## beryllium-doped GaAs (F-43m) with a dopant concentration of 8.1×10²⁰ atoms/cm³ (3.7% of the gallium replaced), neutral dopants in a periodic supercell, undoped r2SCAN lattice parameters, without SOC
DFT-r2SCAN results
remark: not checked against measurements
number of delocalised holes introduced per dopant: 1

## gas-phase ion-pair formation e⁻ + iPrCp → C5H4⁻ (SMILES [C]1C=CC=C1) + iPr⁺ + e⁻, parent molecule: isopropylcyclopentadienyl radical
ωB97M-V//ωB97X-D3(BJ) results
remark: not checked against measurements
thermochemical reaction threshold ΔE(0 K): 9.89 eV